First-principles data

1. Y3NiGe2 (201) surface in Pnma, orthorhombic, NM calculation: GGA-PBEsol surface energy 1.31 J/m²
2. Zn3Se2S in Cc, (13-3) surface: r²SCAN+rVV10 surface energy 0.60 J/m²